SOGGA run on ZnInNO [#29], (100)-oriented surface, 11.7 Å thick (remark: doubtful: it includes the strain energy of another functional's geometry) finished: E_surf = 1.16 J/m²
PBEsol run on CaIr2GaSi [#129], (100)-oriented surface, 4.1 Å thick finished: work function = 3.86 eV
HSE06 run on Sr2BeP2 [Cmc21], (100) surface, 7.9 Å film finished: calculated Eg = 1.50 eV
r2SCAN run on Co2AgCu4 [R3m], Fe substituting for Co (site 1 of 2), 12.5% Fe finished: DOS near EF (about ±0.4 eV) = 0.488 states/eV per atom, spin polarization ratio near the Fermi energy = -42.61 %, net μ_spin per cell = 16.29 μ_B, largest on-site spin moment = 3.133 μ_B
SevenNet-l3i5 (machine-learned potential) run on Cd7ZnS2Se6 [#6], neutral V(S) (next to 4 Cd), relative to the pure elements, supercell of 32 atoms finished: formation energy E_f = 2.61 eV
LDA run on CdHg3Se4 [I-42m], In substituting for Cd, 1 in 4 (remark: doubtful: it includes the strain energy of another functional's geometry) finished: energy of substitution = 0.15 eV
PBEsol run on Ti3RuCoCu [#99], Sc(Ti) (next to 4 Co, 4 Ru and 6 Ti), substituted fraction x = 1/12 finished: DOS near EF (about ±0.4 eV) = 0.909 states/eV per atom
HSE06 run on Ta3Mo5 [#65], neutral Mo(Ta) (site 2 of 2), 32-atom simulation cell finished: DOS near EF (about ±0.4 eV) = 0.446 states/eV per atom
r2SCAN+SOC run on MgHfNiZn [F-43m], Cd substituting for Mg, 1 in 8 finished: DOS near EF (about ±0.4 eV) = 0.484 states/eV per atom
vdW-DF run on BaCuBSe3 [#12], (001)-oriented surface, 21.2 Å thick finished: VBM depth below vacuum = 4.28 eV
optB86b-vdW run on LaIr2Ga2 [#129], (100)-oriented surface, 8.5 Å thick (remark: doubtful: it includes the strain energy of another functional's geometry) finished: E_surf = 1.58 J/m²
HISS run on Pt5In, (010) film, thickness: approx. 12 Å finished: calculated Eg = 0.00 eV
PBEsol+DMFT run on MnGa2SbO8 [#65] finished: maximum long-time d-shell magnetic moment in the paramagnetic phase = 2.281 μ_B, maximum instantaneous local moment of a d shell = 2.686 μ_B
r2SCAN run on MgZn2Se3 [I-4m2] finished: formation energy per atom = -1.04 eV per atom
r2SCAN run on chalcopyrite CuAlS2 [I-42d], Te substituting for S, 1 in 16 finished: lattice constant a = 5.349 Å, c-axis lattice parameter = 10.56 Å, average bond length at the dopant site (4 nearest neighbors) = 2.544 Å, volume change per atom = 3.054 %
r2SCAN run on Ba2SrGa [#123] finished: DOS near EF (about ±0.4 eV) = 0.961 states/eV per atom
LDA run on epsilon-InSe [P-6m2], Nb substituting for Se (site 2 of 2), 1 in 16 (remark: doubtful: the moment doesn't fit the electron count, so bands are partly filled on this k-mesh) finished: net μ_spin per cell = 0.661 μ_B, largest on-site spin moment = 0.362 μ_B
PBEsol+DMFT run on LiBa2RuO6 [#225], (110)-oriented surface, 8.5 Å thick finished: calculated Eg = 0.00 eV
PBEsol run on BaVS3, (110) film, about 11 Å thick, with Se for the outermost S finished: work function = 3.56 eV
PBEsol run on Ga5AlN5As [#156], neutral V(Ga) (site 2 of 5), 48-atom simulation cell (remark: doubtful) finished: net μ_spin per cell = 0.102 μ_B, largest on-site spin moment = 0.013 μ_B
PBEsol run on Ge2TeS3 [C2] finished: vt (polycrystal) = 1.736 km/s, θD from elastic constants = 193.0 K
BLYP run on V6RhGa [#200] finished: DOS near EF (about ±0.4 eV) = 1.146 states/eV per atom
r2SCAN+D4 run on MgCd2Hg2S5 [#119], (100)-oriented surface, 4.1 Å thick finished: electron affinity (EA) = 3.95 eV
PBEsol run on YNbO4 [P2/c], neutral Nb-on-Y antisite, 24-atom cell, from the pure elements finished: formation energy E_f = 5.31 eV
r2SCAN run on Cu6NbWTe8 [#115], neutral Nb(Te) (next to 3 Cu and 1 Nb), 32-atom simulation cell finished: DOS near EF (about ±0.4 eV) = 0.442 states/eV per atom
r2SCAN run on YNiO3 [#167], neutral Ni(Y), 40-atom simulation cell (remark: doubtful: two programs disagree under PBEsol) finished: net μ_spin per cell = 9.611 μ_B
r2SCAN+D3(BJ)-ATM run on Ca4RhAg3 [#166], neutral V(Ca) (next to 5 Ag, 6 Ca and 3 Rh), 32-atom simulation cell finished: DOS near EF (about ±0.4 eV) = 0.427 states/eV per atom
r2SCAN+SOC run on Ba3Au2Ge4 [#12], neutral He(i), 27-atom simulation cell finished: DOS near EF (about ±0.4 eV) = 0.438 states/eV per atom
LAK run on ordered Ta0.25Nb0.75Cr2 [#115] finished: DOS near EF (about ±0.4 eV) = 0.933 states/eV per atom
HSE06 run on ZnVO3 [#2] finished: largest on-site spin moment = 0.796 μ_B
r2SCAN run on BaSrTl2I6 [#146], neutral V(I) (site 1 of 2), relative to the pure elements, supercell of 30 atoms finished: formation energy E_f = 3.61 eV
HSE06 run on Rb2RuI6 [Fm-3m], (111) surface, 19.1 Å film finished: calculated Eg = 1.05 eV